## YAlSi [P31m], neutral Si vacancy (next to 3 Al and 6 Y), 27-atom cell
r²SCAN-L results
density of electronic states g(E) within roughly 0.4 eV on either side of the Fermi level: 0.516 states/eV per atom

## DyCu₄In [F-43m, #216]
MS-B86bl results
density of electronic states g(E) within roughly 0.4 eV on either side of the Fermi level: 0.899 states/eV per atom
spin polarization P close to the Fermi level: -74.40 %
largest single-site spin moment (m<sub>max</sub>): 4.649 μB